Simulation summary

NaLiZnP2O7 (C2221) by r2SCAN → mean electron effective mass 0.51 m_e